Crystal & Case & Functional & Remark & Result \\
\hline
diamond-cubic Ge & O substitutional (OGe), experimental lattice parameters, charge state -2, Cs symmetry & RPBE & - & ⟨d(O–Ge)⟩ (defect O, 2 neighbors, 64-site cell, 1 k-point) 1.876 angstrom \\
Pca2₁ Hf$_{0.5}$Zr$_{0.5}$O$_{2}$ with 6.25% Y on cation sites and 3.12% F on anion sites & zero stress, single Hf$_{15}$Zr$_{15}$Y$_{2}$O$_{62}$F$_{2}$ SQS cell, homogeneous polarization switching with polar and spacer layers interchanged & HSE06 on r2SCAN+rVV10 geometries & - & calculated band-gap energy (at the transition state) 5.89 eV \\
gas-phase dissociative electron attachment e⁻ + AlCl(SMe) → AlCl + SMe⁻ & - & ωB97M-V//ωB97X-D3(BJ) & not checked against measurements & thermodynamic threshold energy at 0 K -0.20 eV \\
O at the Σ5 symmetric tilt GB in bcc Mo with boundary plane (310) and tilt axis [001] & interstitial segregant, 3.19 atoms/nm² of boundary & PBEsol + Landauer transport & the same calculation in r2SCAN missed its lab check on pure metals' clean boundaries & increase in resistance-area product over the clean boundary 0.345 fΩ m²; AR 0.981 fΩ m²; mean probability of electron backscattering at the interface 55.4 %; areal Landauer conductance 0.5648 ×10¹⁵ S/m² \\